Calculated properties

* GdAu4Sn (space group F-43m): r2SCAN density ρ 14.19 g/cc, formation energy ΔEcp relative to the most competing phases 127 meV per atom, energy of cohesion 3.89 eV atom⁻¹, Fermi-level density of states 0.37 per eV per atom
* CaBe₂As₂ (space group P3̄m1): r2SCAN+rVV10 density ρ 3.95 g/cc, formation energy ΔEcp relative to the most competing phases -116 meV per atom, energy of cohesion 3.99 eV atom⁻¹